Relaxed structures from a DFT study of interstitial O near the interface of amorphous HfO2 on amorphous InGaZnO4

They can include metastable forms and reference structures, such as a clean host or a free molecule. Learned potentials proposed many of the starting structures, and made any amorphous part.

A periodic cell (Ga20Hf40In20O161Zn20, charge +1, net moment 1 μB), relaxed in r2SCAN:
261
Lattice="11 0 0 0 11 0 0 0 26.3517" pbc="T T T"
O 7.886 1.055 0.07
O 6.053 8.408 0.103
In 1.722 9.321 0.239
O 4.383 5.713 0.439
O 5.186 0.096 0.477
Ga 0.866 4.345 0.711
O 3.437 8.276 0.672
In 9.555 2.153 0.902
O 10.376 5.601 0.886
Zn 5.229 2.031 0.996
O 0.208 7.966 1.128
O 7.632 9.78 1.537
Zn 6.984 7.514 1.584
O 7.188 5.441 1.671
In 4.837 9.576 1.825
In 1.884 1.048 1.906
In 9.696 9.556 1.866
O 0.741 10.301 1.858
O 0.739 2.844 1.979
O 1.842 5.371 1.984
Zn 7.264 0.602 2.068
O 3.653 2.166 2.198
Ga 8.996 5.519 2.236
In 3.633 6.614 2.193
O 8.782 7.461 2.322
O 6.597 2.422 2.386
Ga 0.653 6.775 2.481
O 9.214 3.67 2.646
O 9.245 0.871 2.662
Zn 6.176 4.229 2.836
O 5.36 7.75 2.776
O 3.199 10.458 2.844
Zn 2.938 3.791 2.878
O 1.987 7.832 3.141
O 5.846 10.859 3.405
O 4.514 4.889 3.456
O 10.462 5.936 3.648
Ga 1.61 9.624 3.579
Zn 4.241 0.957 3.711
Zn 8.122 2.465 3.844
In 0.091 3.845 3.789
O 10.325 9.298 3.937
O 1.208 0.637 4.097
O 7.675 5.975 4.538
In 9.12 7.605 4.528
In 10.175 0.384 4.595
O 1.986 4.005 4.576
In 5.795 7.161 4.726
Ga 6.821 10.372 4.857
O 3.679 6.814 4.959
O 7.277 8.643 5.01
O 6.798 3.244 5.095
O 8.157 0.667 5.243
O 10.187 2.651 5.211
O 3.734 1.757 5.389
O 2.043 9.442 5.444
In 3.665 4.785 5.521
Ga 7.276 4.808 5.907
In 2.002 0.663 6.074
Zn 5.415 2.177 6.087
Ga 2.986 8.015 6.11
O 5.952 0.097 6.341
O 5.641 5.597 6.314
O 9.904 7.534 6.494
O 10.952 10.752 6.503
O 4.728 8.498 6.719
Zn 0.376 8.808 6.769
Ga 10.608 3.084 6.95
Ga 7.702 1.002 7.075
O 8.314 4.926 7.44
O 1.827 7.447 7.415
O 3.271 4.437 7.536
O 0.034 4.794 7.467
Ga 4.828 10.167 7.471
O 0.97 1.948 7.616
Ga 9.734 6.142 7.636
O 6.431 2.248 7.746
Zn 5.555 6.991 7.674
O 3.099 10.775 7.702
O 9.165 2.189 7.771
Zn 1.741 5.591 8.001
O 8.414 10.628 8.083
In 10.365 0.409 8.419
O 7.165 7.3 8.688
In 7.799 3.461 8.944
O 0.516 9.549 8.879
O 5.691 10.419 9.066
Zn 1.99 2.268 9.178
Ga 4.194 4.484 9.196
O 4.5 6.401 9.182
In 7.503 9.221 9.238
Ga 2.303 10.007 9.207
O 10.192 6.751 9.383
Zn 5.482 1.391 9.477
O 3.904 2.652 9.585
O 3.607 8.88 9.847
O 6.073 4.454 9.974
O 2.384 5.343 10.021
Ga 10.847 8.395 10.189
O 2.15 0.455 10.302
O 7.141 1.969 10.32
O 10.098 0.924 10.399
Ga 3.124 7.094 10.352
In 6.286 6.533 10.498
O 9.028 3.971 10.644
O 9.175 9.109 10.663
Ga 9.6 5.708 10.803
O 1.276 2.771 10.955
O 1.459 7.882 10.991
Ga 4.77 9.828 11.004
O 6.319 8.732 11.087
O 4.988 0.6 11.362
In 8.342 0.685 11.374
Zn 0.632 0.584 11.547
In 3.357 1.842 11.599
Ga 1.655 4.45 11.565
O 8.121 6.455 11.604
Zn 6.815 3.347 11.725
O 4.466 6.717 11.814
O 0.035 5.382 11.917
O 3.39 3.925 12.175
In 8.111 8.549 12.44
In 9.94 3.219 12.508
O 0.459 9.826 12.494
O 3.716 9.276 12.64
Ga 1.824 8.6 12.774
O 8.021 2.202 12.889
Ga 4.425 5.207 12.862
O 7.749 10.551 12.96
O 6.146 4.52 13.1
O 10.852 1.478 13.186
Zn 5.183 8.074 13.336
O 2.741 1.035 13.407
O 9.946 7.468 13.406
O 1.979 6.828 13.48
O 1.074 3.933 13.602
Zn 7.727 5.794 13.685
O 6.938 7.559 13.77
O 9.389 4.65 13.957
Zn 10.549 10.534 14.013
Hf 0.267 5.765 14.145
Zn 3.393 10.392 14.297
O 10.547 8.103 14.417
Hf 1.459 2.136 14.484
Hf 7.447 0.964 14.588
O 4.265 5.595 14.679
O 1.975 8.956 14.814
O 5.687 2.295 15.028
O 4.665 8.344 15.232
O 9.066 10.897 15.231
Hf 2.991 7.181 15.342
Hf 5.65 4.266 15.38
O 0.748 0.315 15.532
O 7.34 5.2 15.636
O 8.456 2.345 15.711
O 6.157 10.869 15.733
O 2.898 2.676 15.847
O 1.65 5.667 15.811
O 0.11 2.775 15.931
O 10.2 5.988 15.913
Hf 9.177 4.254 16.182
O 3.48 10.784 16.169
Hf 10.014 1.147 16.535
Hf 4.589 1.356 16.548
Hf 5.827 9.078 16.746
Hf 1.297 9.723 16.776
O 7.506 8.086 16.901
O 2.384 7.85 17.18
O 10.803 8.244 17.156
O 5.367 4.234 17.306
Hf 1.778 3.349 17.503
Hf 0.582 6.387 17.459
O 10.883 4.324 17.648
O 5.059 7.394 17.81
O 10.492 10.597 17.791
O 8.292 4.625 17.933
O 5.889 1.475 18.062
Hf 6.739 6.12 18.13
Hf 9.03 8.754 18.143
O 9.352 1.978 18.272
O 3.494 2.291 18.274
O 2.259 10.254 18.379
O 7.984 10.421 18.549
O 2.103 5.152 18.552
O 5.152 9.886 18.551
O 1.051 1.965 18.665
Hf 3.558 8.5 19.03
Hf 5.24 3.224 19.175
O 8.098 7.19 19.186
Hf 9.819 3.774 19.299
O 10.58 6.131 19.312
Hf 9.68 0.426 19.629
Hf 2.582 0.846 19.698
O 5.826 5.301 19.663
O 1.674 7.776 19.714
Hf 6.326 0.24 19.764
O 9.978 8.936 19.969
O 6.864 2.523 20.185
O 4.581 1.279 20.381
Hf 1.38 5.772 20.387
O 8.62 4.784 20.515
O 0.52 0.166 20.609
O 4.287 7.587 20.648
O 3.028 9.93 20.622
O 9.699 2.202 20.747
O 0.42 4.033 20.711
O 4.17 3.834 20.795
O 8.126 0.163 20.919
Hf 9.253 6.684 20.909
Hf 0.785 9.126 21.051
O 2.279 1.997 21.389
O 5.997 9.924 21.457
Hf 4.669 5.721 21.594
Hf 7.554 3.556 21.758
O 0.153 7.011 21.754
Hf 0.384 2.237 21.871
O 7.913 7.824 21.86
O 2.55 5.934 21.99
Hf 4.136 2.338 22.332
O 6.509 5.214 22.27
Hf 4.189 9.233 22.267
Hf 7.912 9.775 22.397
O 2.083 8.687 22.602
O 10.085 9.545 22.57
O 4.04 0.23 22.847
O 8.944 5.609 22.848
O 6.171 2.434 22.889
O 5.086 7.389 23.094
O 4.152 4.291 23.216
O 8.737 2.872 23.257
O 0.611 0.813 23.45
O 0.42 3.398 23.515
Hf 1.532 6.963 23.459
Hf 7.247 6.723 23.56
O 8.52 0.112 24.016
O 7.26 8.761 24.115
O 3.266 2.121 24.303
Hf 9.697 4.413 24.343
Hf 10.405 10.415 24.377
O 3.961 9.27 24.512
O 6.125 0.307 24.576
Hf 7.325 1.986 24.58
O 0.093 6.017 24.599
O 2.95 6.339 24.708
Hf 4.127 0.243 24.878
O 5.89 5.839 24.88
O 0.614 8.624 24.887
Hf 1.205 2.063 25
Hf 4 4.347 25.183
O 8.489 6.354 25.252
Hf 4.581 7.42 25.315
O 8.236 3.608 25.599
O 5.569 3.071 25.739
Hf 7.275 10.021 25.791
O 10.8 0.801 25.923
O 10.741 3.338 25.919
Hf 10.155 7.271 25.867
O 9.303 9.25 25.909
O 2.257 3.689 26.015
O 2.382 0.384 26.119
Zn 6.856 4.829 26.227

A periodic cell (Ga20Hf40In20O161Zn20, charge -1, net moment 1 μB), relaxed in r2SCAN:
261
Lattice="11 0 0 0 11 0 0 0 26.3517" pbc="T T T"
O 7.889 1.062 0.056
O 6.065 8.404 0.11
In 1.727 9.323 0.24
O 4.387 5.72 0.435
O 5.193 0.098 0.464
Ga 0.874 4.348 0.712
O 3.447 8.277 0.668
In 9.554 2.16 0.905
O 10.386 5.613 0.901
Zn 5.247 2.039 0.996
O 0.209 7.978 1.124
O 7.644 9.796 1.53
Zn 6.995 7.515 1.607
O 7.193 5.438 1.704
In 4.856 9.579 1.818
In 1.89 1.059 1.904
In 9.704 9.557 1.886
O 0.749 10.308 1.86
O 0.748 2.851 1.978
O 1.856 5.376 1.977
Zn 7.281 0.612 2.071
O 3.665 2.176 2.19
In 3.657 6.611 2.212
Ga 9.004 5.535 2.264
O 8.796 7.475 2.334
O 6.631 2.432 2.358
Ga 0.665 6.779 2.471
O 9.265 0.88 2.676
O 9.236 3.682 2.657
O 5.374 7.767 2.793
O 3.214 10.48 2.804
Zn 2.965 3.794 2.9
Zn 6.22 4.216 2.94
O 2 7.842 3.118
O 5.862 10.87 3.404
O 4.523 4.899 3.466
Ga 1.647 9.635 3.576
Zn 4.25 0.959 3.709
O 10.482 5.95 3.656
In 0.113 3.852 3.8
Zn 8.174 2.453 3.863
O 10.342 9.306 3.949
O 1.225 0.66 4.099
O 7.698 6.011 4.545
In 10.216 0.378 4.642
O 2.005 4.034 4.58
In 9.162 7.613 4.578
In 5.81 7.216 4.771
Ga 6.855 10.404 4.856
O 6.795 3.31 5.017
O 3.685 6.846 4.954
O 7.32 8.678 4.992
O 10.215 2.683 5.24
O 8.195 0.699 5.25
O 3.763 1.769 5.382
O 2.176 9.507 5.389
In 3.669 4.832 5.55
Ga 7.302 4.835 5.912
In 2.048 0.641 6.088
Zn 5.451 2.188 6.075
Ga 3.015 8.059 6.118
O 5.982 0.116 6.329
O 5.668 5.629 6.317
O 0.017 10.716 6.544
O 9.906 7.532 6.554
O 4.794 8.484 6.704
Ga 10.648 3.14 6.986
Zn 0.351 8.789 6.97
Ga 7.752 0.996 7.113
O 8.348 4.92 7.428
O 1.85 7.5 7.415
Ga 4.894 10.153 7.477
O 1.018 1.97 7.593
O 3.284 4.516 7.557
O 0.038 4.842 7.571
O 6.495 2.284 7.696
Zn 5.61 6.993 7.729
O 3.149 10.718 7.694
O 9.218 2.198 7.779
Ga 9.704 6.199 7.783
Zn 1.752 5.653 8.102
O 8.486 10.606 8.073
In 10.415 0.444 8.463
O 7.26 7.278 8.686
In 7.836 3.484 8.953
O 0.552 9.584 8.983
O 5.785 10.43 9.031
Zn 2.101 2.253 9.129
Ga 4.226 4.529 9.239
O 4.551 6.441 9.228
Ga 2.38 9.979 9.241
In 7.57 9.206 9.291
Zn 5.542 1.397 9.466
O 3.984 2.672 9.536
O 10.178 6.865 9.483
O 3.672 8.892 9.927
O 6.109 4.478 10.002
O 2.479 5.319 10.063
O 2.232 0.476 10.242
O 7.22 1.948 10.277
O 10.1 1.028 10.424
Ga 3.201 7.112 10.485
Ga 10.913 8.666 10.516
In 6.365 6.567 10.559
O 8.94 4.074 10.67
O 9.127 9.267 10.776
O 1.394 2.71 10.927
Ga 9.662 5.795 10.895
O 1.497 7.735 11.042
O 6.406 8.715 11.074
Ga 4.882 9.828 11.097
O 5.064 0.642 11.308
In 8.335 0.605 11.39
Zn 0.709 0.658 11.493
In 3.422 1.82 11.588
Ga 1.755 4.373 11.582
Zn 6.883 3.372 11.694
O 8.175 6.515 11.706
O 0.051 5.083 11.875
O 4.552 6.679 11.86
O 3.491 3.879 12.189
O 0.443 9.771 12.157
In 9.928 3.17 12.433
In 8.298 8.559 12.694
O 4.051 9.341 12.705
O 8.022 2.187 12.873
Ga 4.468 5.191 12.918
Ga 1.24 8.198 12.913
O 7.538 10.589 12.977
O 10.593 7.278 13.105
O 10.787 1.39 13.159
O 6.199 4.481 13.157
O 2.644 0.959 13.319
Zn 5.309 8.131 13.397
O 2.151 6.545 13.476
O 1.137 3.786 13.588
Zn 7.776 5.781 13.691
O 6.971 7.513 13.867
Zn 10.47 10.524 13.875
O 9.406 4.586 13.961
Hf 0.279 5.632 14.105
Zn 3.279 10.263 14.17
O 9.628 8.884 14.301
Hf 1.412 2.023 14.477
Hf 7.316 0.965 14.563
O 1.821 8.769 14.702
O 4.322 5.48 14.763
O 5.566 2.233 15.048
Hf 3.002 7.051 15.31
O 4.629 8.245 15.305
O 8.826 10.966 15.335
Hf 5.746 4.203 15.391
O 0.592 0.24 15.472
O 8.335 2.435 15.699
O 7.375 5.244 15.698
O 5.994 10.82 15.736
O 2.828 2.553 15.854
O 0.04 2.742 15.908
O 1.687 5.548 15.876
O 10.248 6.004 15.869
O 3.257 10.714 16.054
Hf 9.188 4.26 16.166
Hf 9.894 1.136 16.506
Hf 4.484 1.222 16.515
Hf 5.811 9.012 16.741
Hf 1.252 9.696 16.708
O 7.482 8.01 16.931
O 2.356 7.824 17.14
O 10.784 8.221 17.184
O 5.409 4.265 17.325
Hf 0.586 6.377 17.435
Hf 1.743 3.338 17.465
O 10.87 4.315 17.635
O 10.431 10.593 17.772
O 5.048 7.38 17.875
O 5.826 1.458 18.029
O 8.316 4.61 17.963
Hf 6.745 6.085 18.107
Hf 9.012 8.729 18.125
O 9.299 1.96 18.277
O 3.449 2.27 18.263
O 2.189 10.243 18.349
O 5.069 9.907 18.492
O 7.928 10.382 18.547
O 2.103 5.112 18.57
O 1.006 1.993 18.689
Hf 3.523 8.482 18.994
Hf 5.202 3.205 19.133
O 8.11 7.158 19.192
Hf 9.812 3.756 19.284
O 10.585 6.102 19.317
Hf 9.656 0.406 19.609
Hf 6.293 0.238 19.723
Hf 2.534 0.834 19.67
O 5.831 5.283 19.68
O 1.66 7.752 19.701
O 9.965 8.931 19.963
O 6.824 2.488 20.152
O 4.541 1.257 20.366
Hf 1.375 5.742 20.373
O 8.636 4.759 20.547
O 0.495 0.157 20.602
O 4.263 7.587 20.64
O 2.986 9.914 20.603
O 9.674 2.183 20.744
O 0.404 4.02 20.737
O 4.156 3.82 20.782
O 8.097 0.157 20.903
Hf 9.252 6.675 20.9
Hf 0.784 9.109 21.025
O 2.256 1.979 21.382
O 5.975 9.911 21.43
Hf 4.676 5.712 21.566
Hf 7.519 3.522 21.72
O 0.151 7.016 21.751
O 7.9 7.822 21.849
Hf 0.361 2.223 21.857
O 2.549 5.925 21.982
Hf 4.177 9.215 22.238
Hf 4.113 2.321 22.306
O 6.513 5.197 22.272
Hf 7.896 9.774 22.379
O 2.073 8.681 22.597
O 10.063 9.543 22.569
O 4.026 0.214 22.834
O 6.149 2.41 22.871
O 8.955 5.65 22.868
O 5.087 7.38 23.079
O 8.702 2.891 23.244
O 4.149 4.28 23.205
O 0.602 0.805 23.448
Hf 1.53 6.956 23.443
O 0.391 3.383 23.514
Hf 7.245 6.723 23.551
O 8.51 0.113 24.007
O 7.247 8.762 24.108
O 3.251 2.109 24.286
Hf 9.685 4.416 24.333
Hf 10.394 10.41 24.367
O 3.962 9.261 24.505
O 6.119 0.307 24.565
Hf 7.303 1.999 24.575
O 0.095 6.015 24.603
O 2.955 6.34 24.699
Hf 4.122 0.237 24.862
O 5.89 5.834 24.879
O 0.613 8.626 24.887
Hf 1.194 2.062 24.992
Hf 4.004 4.35 25.169
O 8.48 6.361 25.268
Hf 4.583 7.419 25.314
O 8.226 3.619 25.594
O 5.566 3.063 25.719
Hf 7.276 10.026 25.783
O 10.793 0.807 25.919
O 10.736 3.349 25.924
Hf 10.154 7.272 25.868
O 9.299 9.249 25.9
O 2.256 3.692 25.998
O 2.381 0.384 26.111
Zn 6.862 4.853 26.251

A periodic cell (Ga20Hf40In20O161Zn20), relaxed in r2SCAN:
261
Lattice="11 0 0 0 11 0 0 0 26.3517" pbc="T T T"
O 7.896 1.066 0.055
O 6.067 8.408 0.1
In 1.725 9.325 0.239
O 4.386 5.721 0.434
O 5.194 0.101 0.467
Ga 0.87 4.351 0.704
O 3.448 8.283 0.668
In 9.568 2.151 0.909
O 10.381 5.611 0.891
Zn 5.247 2.04 0.996
O 0.209 7.978 1.123
O 7.645 9.796 1.526
Zn 6.999 7.524 1.595
O 7.196 5.444 1.693
In 4.852 9.586 1.821
In 1.894 1.061 1.903
In 9.705 9.559 1.882
O 0.752 10.31 1.861
O 0.743 2.851 1.97
O 1.853 5.38 1.97
Zn 7.282 0.613 2.07
O 3.665 2.183 2.189
In 3.653 6.621 2.203
Ga 9.006 5.537 2.257
O 8.795 7.478 2.334
O 6.621 2.43 2.376
Ga 0.667 6.783 2.472
O 9.265 0.873 2.67
O 9.232 3.681 2.652
O 5.377 7.769 2.781
O 3.213 10.485 2.818
Zn 2.961 3.803 2.886
Zn 6.214 4.226 2.91
O 2.001 7.845 3.125
O 5.862 10.87 3.406
O 4.526 4.907 3.458
Ga 1.64 9.64 3.576
Zn 4.258 0.972 3.707
O 10.481 5.952 3.651
In 0.112 3.854 3.79
Zn 8.16 2.469 3.864
O 10.347 9.311 3.948
O 1.218 0.675 4.095
O 7.704 6.012 4.549
In 10.207 0.388 4.627
O 2.004 4.044 4.571
In 9.162 7.619 4.57
In 5.822 7.212 4.748
Ga 6.85 10.409 4.861
O 6.8 3.312 5.048
O 3.7 6.859 4.952
O 7.317 8.683 5.002
O 8.187 0.711 5.245
O 10.205 2.695 5.233
O 3.762 1.787 5.378
O 2.147 9.515 5.401
In 3.679 4.837 5.526
Ga 7.305 4.846 5.923
In 2.039 0.675 6.073
Zn 5.442 2.211 6.083
Ga 3.02 8.073 6.105
O 5.978 0.136 6.334
O 5.669 5.643 6.317
O 9.908 7.553 6.548
O 0.008 10.736 6.534
O 4.779 8.519 6.713
Zn 0.368 8.81 6.921
Ga 10.631 3.158 6.974
Ga 7.733 1.028 7.098
O 1.854 7.515 7.404
O 3.287 4.513 7.533
O 8.338 4.95 7.453
Ga 4.874 10.188 7.477
O 1.001 1.994 7.587
O 0.029 4.858 7.561
O 6.472 2.298 7.724
Zn 5.609 7.024 7.702
O 3.136 10.777 7.697
O 9.199 2.223 7.774
Ga 9.707 6.222 7.773
Zn 1.751 5.662 8.035
O 8.462 10.639 8.065
In 10.401 0.458 8.434
O 7.241 7.307 8.692
In 7.844 3.496 8.968
O 0.542 9.605 8.985
O 5.752 10.453 9.048
Zn 2.051 2.308 9.136
Ga 4.224 4.547 9.2
O 4.549 6.458 9.205
Ga 2.353 10.041 9.228
In 7.542 9.241 9.259
Zn 5.52 1.424 9.476
O 10.173 6.891 9.485
O 3.949 2.71 9.564
O 3.634 8.923 9.9
O 6.11 4.49 9.996
O 2.455 5.363 10.008
O 2.196 0.531 10.253
O 7.198 1.978 10.302
O 10.102 1.025 10.394
Ga 3.182 7.136 10.425
In 6.345 6.564 10.534
Ga 10.892 8.678 10.5
O 9.021 4.066 10.677
O 9.102 9.284 10.757
O 1.297 2.793 10.914
Ga 9.656 5.801 10.879
O 1.485 7.761 11.051
O 6.354 8.728 11.067
Ga 4.824 9.853 11.084
O 5.014 0.659 11.32
In 8.36 0.649 11.381
Zn 0.678 0.669 11.504
Ga 1.701 4.463 11.511
In 3.38 1.872 11.586
Zn 6.848 3.358 11.719
O 8.168 6.523 11.701
O 4.514 6.691 11.834
O 0.085 5.301 11.944
O 3.386 3.928 12.207
O 0.435 9.788 12.18
In 9.951 3.189 12.472
In 8.082 8.595 12.57
O 3.918 9.314 12.672
O 8.021 2.201 12.886
Ga 4.431 5.204 12.9
Ga 1.414 8.301 12.883
O 7.517 10.608 12.937
O 6.155 4.492 13.133
O 10.763 1.367 13.155
O 2.65 0.979 13.316
O 10.611 7.492 13.255
Zn 5.194 8.093 13.377
O 2.111 6.586 13.499
O 1.02 3.761 13.615
Zn 7.75 5.802 13.697
O 6.889 7.521 13.842
Zn 10.422 10.407 13.889
O 9.397 4.623 13.958
O 9.759 8.471 13.96
Hf 0.317 5.609 14.168
Zn 3.31 10.303 14.191
Hf 1.385 1.983 14.485
Hf 7.328 0.956 14.551
O 4.303 5.514 14.745
O 1.841 8.796 14.72
O 5.576 2.24 15.031
O 8.905 10.888 15.201
Hf 3.002 7.073 15.341
O 4.609 8.284 15.296
O 0.591 0.194 15.439
Hf 5.707 4.211 15.381
O 8.348 2.365 15.703
O 7.365 5.203 15.661
O 6.026 10.823 15.729
O 2.812 2.562 15.841
O 0.028 2.692 15.935
O 1.678 5.54 15.867
O 10.236 5.985 15.877
O 3.277 10.739 16.063
Hf 9.177 4.227 16.168
Hf 9.889 1.088 16.483
Hf 4.496 1.247 16.518
Hf 5.822 9.014 16.744
Hf 1.259 9.692 16.728
O 7.488 8.001 16.916
O 2.346 7.816 17.152
O 10.775 8.211 17.151
O 5.392 4.249 17.314
Hf 1.742 3.324 17.476
Hf 0.575 6.367 17.455
O 10.865 4.305 17.628
O 5.045 7.368 17.847
O 10.458 10.577 17.756
O 8.303 4.593 17.941
O 5.836 1.452 18.025
Hf 6.737 6.078 18.115
Hf 9.012 8.709 18.133
O 9.313 1.936 18.256
O 3.456 2.262 18.252
O 2.209 10.24 18.351
O 5.091 9.889 18.496
O 7.942 10.375 18.511
O 2.093 5.111 18.565
O 1.015 1.989 18.707
Hf 3.531 8.477 19.009
Hf 5.208 3.196 19.142
O 8.101 7.149 19.194
Hf 9.812 3.727 19.28
O 10.578 6.111 19.308
Hf 9.675 0.388 19.603
Hf 6.304 0.231 19.724
Hf 2.547 0.828 19.682
O 5.828 5.274 19.673
O 1.661 7.75 19.701
O 9.97 8.95 19.949
O 6.833 2.485 20.153
O 4.551 1.256 20.36
Hf 1.372 5.742 20.38
O 8.631 4.74 20.523
O 0.514 0.146 20.599
O 4.27 7.576 20.637
O 3.005 9.909 20.602
O 9.689 2.161 20.73
O 0.394 4.02 20.727
O 4.158 3.814 20.782
O 8.107 0.139 20.88
Hf 9.247 6.648 20.908
Hf 0.781 9.105 21.034
O 2.263 1.979 21.384
O 5.983 9.91 21.428
Hf 4.67 5.705 21.576
Hf 7.52 3.525 21.727
O 0.147 7.006 21.746
O 7.913 7.816 21.847
Hf 0.368 2.218 21.858
O 2.546 5.92 21.983
Hf 4.184 9.218 22.247
Hf 4.119 2.321 22.315
O 6.511 5.199 22.265
Hf 7.905 9.768 22.375
O 2.078 8.676 22.593
O 10.076 9.54 22.56
O 4.034 0.215 22.834
O 6.154 2.412 22.872
O 8.948 5.628 22.85
O 5.088 7.379 23.078
O 8.716 2.877 23.233
O 4.151 4.28 23.206
O 0.607 0.803 23.444
Hf 1.531 6.954 23.45
O 0.401 3.382 23.508
Hf 7.243 6.723 23.552
O 8.515 0.11 23.999
O 7.249 8.764 24.099
O 3.257 2.109 24.288
Hf 9.69 4.409 24.327
Hf 10.398 10.408 24.366
O 3.964 9.263 24.503
O 6.123 0.308 24.568
Hf 7.314 1.994 24.572
O 0.092 6.011 24.595
O 2.955 6.34 24.698
Hf 4.126 0.237 24.867
O 5.889 5.836 24.877
O 0.616 8.621 24.883
Hf 1.199 2.06 24.991
Hf 4.005 4.35 25.173
O 8.482 6.368 25.252
Hf 4.584 7.421 25.315
O 8.222 3.625 25.573
O 5.567 3.067 25.724
Hf 7.28 10.025 25.78
O 10.8 0.799 25.914
O 10.734 3.343 25.917
Hf 10.155 7.271 25.864
O 9.302 9.248 25.895
O 2.255 3.693 25.995
O 2.385 0.384 26.112
Zn 6.862 4.849 26.244
